Computed values

We ran PET-OMAD-S (machine-learned potential) on BaGa3Al [I4mm] and found that its V/N is 22.0 Å³ per atom.